At the r2SCAN-D4/SMD//B3LYP-D4 level, the breaking of the B-O bond in a cluster model of B<sub>2</sub>O<sub>3</sub>, B(OH)<sub>2</sub>-OB(OH)<sub>2</sub>, on reaction with F⁻ in the aqueous phase (plus 3 explicit H2O, etchant conc. 1 M, proceeding associatively) (remark: this method missed its lab check) shows a Gibbs energy of the reactant complex relative to the separated reactants (25 °C) of 3.0 kJ/mol, a Gibbs energy of the first transition state relative to the separated reactants (B-F forms, 25 °C) of 26.2 kJ/mol, a Gibbs energy of the intermediate relative to the separated reactants (adduct, 25 °C) of 1.3 kJ/mol, a Gibbs energy of the second transition state relative to the separated reactants (B-O breaks, 25 °C) of 59.4 kJ/mol and a Gibbs energy of the product complex relative to the separated reactants (25 °C) of 2.2 kJ/mol.
According to HSE06 on r2SCAN+rVV10 geometries, t-Hf<sub>0.5</sub>Zr<sub>0.5</sub>O<sub>2</sub>:Sr (P42/nmc) with 6.25% Sr on the cation sublattice and 3.12% charge-compensating V_O on the O sublattice (lattice-matched to the polar phase's (111) plane under +2% biaxial strain, own minimum-energy orientation, cation disorder from a single Hf<sub>15</sub>Zr<sub>15</sub>Sr<sub>2</sub>O<sub>62</sub> SQS) (remark: not checked against measurements; the tetragonal cell is distorted, and is tetragonal only on average) has a calculated band gap (counting any defect levels) of 5.4 eV.
According to PBE0-D3(BJ)//ωB97X-D3(BJ), the gas-phase dissociative ionization e⁻ + SnMeEt → SnMe + C2H5⁺ + 2 e⁻ (remark: not checked against measurements) has a thermochemical threshold energy at 0 K of 10.25 eV.
According to a collision-limit estimate on PBE0-D3(BJ), the gas-phase reaction [AlH2Br]2 → 2 AlH2Br (remark: not checked against measurements) has a log10 of an upper bound on the high-pressure rate constant in s⁻¹ (200 °C) of 2.8, a log10 of an upper bound on the high-pressure rate constant in s⁻¹ (300 °C) of 5.4 and a log10 of an upper bound on the high-pressure rate constant in s⁻¹ (400 °C) of 7.1.
According to rev-vdW-DF2//r2SCAN+rVV10, the reaction Mo(NtBu)2(NMe2)2 → Mo(NtBu)2(NMe2)* + NMe2* (Mo(NtBu)2(NMe2)2 = bis(tert-butylimido)bis(dimethylamido)molybdenum) at a full inhibitor layer of acetic acid (bound by AcOH → C2H3O* + O* + ½ H2; 3.9 per nm²) on clean Mo(110) (A = 1.54 nm² per cell) (remark: not checked against measurements; from a constrained structure, not a true saddle) has a transition-state energy (relative to the separated reactants) of 1.30 eV, an activation barrier (from the adsorbed state) of 2.12 eV and a shift of the transition-state energy by the inhibitor (inhibited less uninhibited surface, each at its best site) of 5.31 eV.
At the r²SCAN level, monoclinic HfO<sub>2</sub> in P2<sub>1</sub>/c, No. 14 (baddeleyite structure, a < b < c, β = 100°, (110)[00-1] shear, all other stress components relaxed) shows a strain energy (at 12.2% shear strain) of 45.1 meV/atom.
According to transition-state theory on r2SCAN+rVV10, a single Ag adatom on clean α-Al<sub>2</sub>O<sub>3</sub>(0001) (remark: this method missed its lab check on barriers; the prefactor is assumed, and may be tenfold off; only a scale, as the barrier is under 3 kT) has a rate per path of hopping in the easiest direction (250 °C) of 5.6e+11 s⁻¹ and a rate per path of hopping in the easiest direction (400 °C) of 1.4e+12 s⁻¹.
At the r²SCAN level, an In atom (bonded to 6 O; 2.38 Å from the defect) at interstitial H (charge -1; as a hydroxyl; nearest metals In at 2.4 Å, In at 2.5 Å, In at 2.8 Å, In at 2.9 Å and In at 2.9 Å) in amorphous In-Ga-Zn oxide (In:Ga:Zn = 4:1:1) (remark: such values missed their lab check, which had only other elements; a learned potential made the glass; it may ionize in a larger cell; metals trap two of the electrons, and in HSE06 such forms are almost never as stable as charge +1; includes a lasting rearrangement of the glass) shows a quadrupole coupling C_Q of ¹¹⁵In of 117 MHz and a field-gradient asymmetry η of 0.76.
At the HSE06 on r2SCAN geometries level, an O atom (bonded to 1 In and 3 Zn at 1.93 to 2.12 Å) in non-crystalline In-Zn oxide of metal composition In:Zn = 1:3 (defect-free quenched configuration #4) (remark: such values missed their lab check; a learned potential made the glass) shows a quadrupole coupling C_Q of ¹⁷O of -1.97 MHz.
At the HISS level, near-interface oxygen vacancy in a-Al<sub>2</sub>O<sub>3</sub>/a-InGaZnO<sub>4</sub> (0.4 Å into the amorphous Al2O3 from interface 2, total charge 0, reaction: the O vacancy + H2 → 2 H on its cations) (remark: one path at one site in one model; the H2 is bound to the site; the start is hardly a minimum; not checked against measurements) shows an energy of the initial state relative to the neutral site alone and H2 in the gas of 1.36 eV.
At the ωB97M-V//PBE0-D3(BJ) level, the gas-phase reaction Ni(vtms)(CO)3 → Ni(vtms)(CO)2 + CO (vtms: vinyltrimethylsilane) (remark: this method missed its lab check) shows a bond dissociation enthalpy at 298 K of 53.5 kJ/mol, a Gibbs energy of reaction at 298 K and 1 bar of 8 kJ/mol, a Gibbs energy of reaction at 500 K and 1 bar of -23 kJ/mol and a Gibbs energy of reaction at 700 K and 1 bar of -54 kJ/mol.
According to r2SCAN+rVV10, HfO<sub>2</sub>:In,Ta (12.5 and 12.5 cat%, respectively) in the monoclinic P21/c phase (fully relaxed, single Hf<sub>24</sub>In<sub>4</sub>Ta<sub>4</sub>O<sub>64</sub> SQS) has a monoclinic angle of 99.0 degrees and a volume per cation site of 34.15 Å³.
At the PBEsol level, the Ru adatom on Al/Ru-terminated CsCl-type RuAl(110) (ideal cut) (remark: not checked against measurements; its lowest form is Ru on Al's site plus Al adatom; uses lower magnetic states in which it wasn't relaxed) shows an effective formation energy (against the bulk, stoichiometric crystal at 300 °C) of 1.24 eV.
According to rev-vdW-DF2//r2SCAN+rVV10, the reaction O-H* + BMe3 → O-BMe2* + CH4 (first ligand exchange) on α-cristobalite SiO<sub>2</sub>(101) with a single-silanol surface concentration of 4.9 × 10¹⁴ cm⁻² (in-plane supercell area of 1.63 nm²) (remark: not checked against measurements) has an adsorption energy before reaction (negative if bound) of -0.36 eV, a reaction energy (from the separated reactants to the separated products) of -1.49 eV, a reaction energy (from the separated reactants to the adsorbed products, before desorption) of -1.62 eV and a desorption energy of the gaseous product of 0.13 eV.
According to ωB97X-D3(BJ), gaseous ZnCl2(OMe2)⁻ (doublet, in loosely held pieces, anion of: dichloro(dimethyl ether)zinc) has a zero-point energy of 2.250 eV.
At the transition-state theory on HSE06-D3(BJ)//r2SCAN+rVV10 level, the reaction butanal → C4H8O* (in which its C bonds to the surface's O) on hydroxylated monoclinic ZrO2(-111), with 4.5 bridging OH per nm² (1.33 nm² cell, gas at 10 Pa) (remark: r2SCAN+rVV10 missed its lab check on sticking probabilities; a higher saddle may lie on the way; includes a rearrangement of the surface; no saddle was found) shows a log10 of the forward rate per site in s⁻¹, ignoring the reverse reaction (250 °C) of 4.4.